Computed values

- InSbSe₄ (#10): vdW-DF3-opt2 formation energy from the elements -0.23 eV atom⁻¹